Task: estimate the GGA-PBEsol result for randomly distributed N_C substitutional defects in cubic titanium carbide (space group Fm$\bar{3}$m, no. 225) (defect-to-lattice-site ratio 2.9:100, corresponding to 6% of the carbon positions).
Answer: minimum interatomic distance r$_{min}$ for N-N pairs 3.01 Å, minimum interatomic distance r$_{min}$ for N-C pairs 3.01 Å, minimum interatomic distance r$_{min}$ for N-Ti pairs 2.13 Å, minimum interatomic distance r$_{min}$ for C-C pairs 3.01 Å, minimum interatomic distance r$_{min}$ for C-Ti pairs 2.13 Å and minimum interatomic distance r$_{min}$ for Ti-Ti pairs 3.02 Å

Q: What does GGA-PBEsol give for N atoms randomly occupying interstitial sites in cubic nickel disilicide (space group Fm$\bar{3}$m, no. 225) (5.8 defects per 100 lattice sites) (remark: not fully relaxed)?
A: The minimum interatomic distance r$_{min}$ for N-N pairs is 2.62 Å, the minimum interatomic distance r$_{min}$ for N-Ni pairs is 1.83 Å, the minimum interatomic distance r$_{min}$ for N-Si pairs is 1.68 Å, the minimum interatomic distance r$_{min}$ for Ni-Ni pairs is 2.71 Å, the minimum interatomic distance r$_{min}$ for Ni-Si pairs is 2.14 Å and the minimum interatomic distance r$_{min}$ for Si-Si pairs is 2.38 Å.

Q: What does GGA-PBEsol give for Ru$_{54}$Ta$_{36}$N$_{10}$ with an amorphous structure (quenched from the melt) (remark: a learned potential made the glass)?
A: The separation of the closest pair of N atoms is 2.51 Å, the separation of the closest N–Ta pair is 1.97 Å, the separation of the closest N–Ru pair is 1.92 Å, the separation of the closest pair of Ta atoms is 2.74 Å, the separation of the closest Ta–Ru pair is 2.40 Å and the separation of the closest pair of Ru atoms is 2.34 Å.

Task: estimate the GGA-PBEsol result for randomly distributed N vacancies in tetragonal dimolybdenum nitride (space group I4$_{1}$/amd, no. 141) (defect-to-lattice-site ratio 3.1:100, corresponding to 9% of the nitrogen positions) (remark: the perfect host distorts too; even the perfect host changes shape in PBEsol, so it may not keep this structure).
Answer: minimum interatomic distance r$_{min}$ for N-N pairs 2.76 Å, minimum interatomic distance r$_{min}$ for N-Mo pairs 2.06 Å and minimum interatomic distance r$_{min}$ for Mo-Mo pairs 2.64 Å

Q: What does GGA-PBEsol give for randomly placed interstitial N atoms in MoSi2 (space group I4/mmm) (12.2 per 100 lattice sites) (remark: not fully relaxed)?
A: The minimum interatomic distance r$_{min}$ for N-N pairs is 2.44 Å, the minimum interatomic distance r$_{min}$ for N-Mo pairs is 1.95 Å, the minimum interatomic distance r$_{min}$ for N-Si pairs is 1.70 Å, the minimum interatomic distance r$_{min}$ for Mo-Mo pairs is 2.85 Å, the minimum interatomic distance r$_{min}$ for Mo-Si pairs is 2.37 Å and the minimum interatomic distance r$_{min}$ for Si-Si pairs is 2.32 Å.

Q: What does GGA-PBEsol give for N atoms randomly occupying interstitial sites in cubic scandium trialuminide (space group Pm$\bar{3}$m, no. 221) (2.9 defects per 100 lattice sites)?
A: The minimum interatomic distance r$_{min}$ for N-N pairs is 2.91 Å, the minimum interatomic distance r$_{min}$ for N-Sc pairs is 2.11 Å, the minimum interatomic distance r$_{min}$ for N-Al pairs is 2.00 Å, the minimum interatomic distance r$_{min}$ for Sc-Sc pairs is 3.89 Å, the minimum interatomic distance r$_{min}$ for Sc-Al pairs is 2.80 Å and the minimum interatomic distance r$_{min}$ for Al-Al pairs is 2.83 Å.

Q: What does GGA-PBEsol give for amorphous Cu80N20 (melt-quenched) (remark: some light atoms bonded to each other; partly a metal with trapped N2 molecules; its elements have begun to separate, so it may depend on the cell's size; not fully relaxed; a learned potential made the glass)?
A: The separation of the closest pair of N atoms is 1.12 Å, the separation of the closest N–Cu pair is 1.80 Å and the separation of the closest pair of Cu atoms is 2.30 Å.